Calculated properties

## trigonal Na2HfCl6 (sodium hexachlorohafnate) (P-31m)
r²SCAN+rVV10 results
calculated energy band gap: 4.59 eV